First-principles data

DFT-PBE gives the (100) face of t-hafnium oxide (8.9 Å thick film) (remark: doubtful: it includes the strain energy of another functional's geometry) a γ_surf of 1.39 J/m2. SCAN predicts that the (11-20) face of trigonal CdHgTe2 in P3m1 (11.5 Å thick film) (remark: doubtful: it includes the strain energy of another functional's geometry) has a γ_surf of 0.17 J/m2.